{"formula": "SrNiGe2", "sg": "R-3m", "case": "neutral Va_Sr, 32 atoms/cell", "xc": "MS-B86bl", "density of states within about 0.4 eV of the Fermi level [states/eV per atom]": 0.401}
{"formula": "Zr4AlN3", "sg": "P63/mmc", "case": "neutral Al-on-N antisite (site 2 of 2), 48-atom cell, from the pure elements", "xc": "r²SCAN+SOC", "defect formation energy [eV]": 7.11}
{"formula": "beta-GaSe", "case": "Pd_Ga, site fraction 1/16", "xc": "LDA", "remark": "doubtful: the moment doesn't fit the electron count, so bands are partly filled on this k-mesh", "net spin moment of the cell [μB]": 0.530, "largest spin moment on one atom [μB]": 0.183}
{"formula": "Ca4YIn5", "sg": "P4/mmm", "case": "(110) slab, 10.7-Å-thick slab", "xc": "SOGGA", "calculated band gap [eV]": 0.00}
{"formula": "thortveitite-type Ca2As2O7", "sg": "C2/m", "case": "Sn_As, site fraction 1/6", "xc": "r²SCAN+D3(BJ)", "net spin moment of the cell [μB]": 1, "largest spin moment on one atom [μB]": 0.783}
{"formula": "Ca3Al4Sn2", "sg": "P31m", "case": "As substituting for Sn, 1 in 6", "xc": "r2SCAN", "lattice constant a [Å]": 7.288, "lattice constant c [Å]": 4.571, "mean distance from the doped site to its 9 nearest neighbours [Å]": 3.029, "change in volume per atom [%]": -1.741}
{"formula": "Sc5TiAs6", "sg": "C2/m", "case": "(010) slab, 17.0-Å-thick slab", "xc": "HSE06", "density of states within about 0.2 eV of the Fermi level [states/eV per atom]": 0.194}
{"formula": "ZrIn3", "case": "(100) film, about 11 Å thick", "xc": "PBEsol", "lattice constant a [Å]": 4.222, "lattice constant b [Å]": 9.774, "mean distance to the nearest neighbour [Å]": 3.005, "height between the outermost atoms [Å]": 8.712}
{"formula": "RuSbP", "sg": "Pmn21", "case": "(010) slab, 11.1-Å-thick slab", "xc": "r2SCAN", "work function [eV]": 4.44}
{"formula": "PdCu4In", "sg": "F-43m", "case": "neutral Pd_In, 24 atoms/cell", "xc": "HISS", "density of states within about 0.4 eV of the Fermi level [states/eV per atom]": 0.262}
{"formula": "Pb3CdSnS5", "sg": "Cm", "case": "neutral Va_Pb (site 2 of 3), 30 atoms/cell", "xc": "r2SCAN", "mean outward shift of the defect site's first shell of neighbours [Å]": 0.115, "largest shift of a host atom [Å]": 0.340}
{"formula": "Si2C", "sg": "I41/amd", "case": "(110) slab, 8.0-Å-thick slab", "xc": "LDA", "density of states within about 0.2 eV of the Fermi level [states/eV per atom]": 0.194}